1. Ag2MgAlTe4 (I-4, No. 82): r2SCAN+rVV10 calculated band gap 0.00 eV
2. Gd2S3-type Y2O3: GW (G₀W₀@r2SCAN) calculated band gap 4.82 eV; vs experiment: Y2O3 (Ia-3): band gap = 5.6 eV (approximate)
3. C8H8N2 (P212121, No. 19): r2SCAN+rVV10 calculated band gap 3.14 eV
4. Li4Ca2ThAs4 (Immm, No. 71): HSE06 calculated band gap 0.59 eV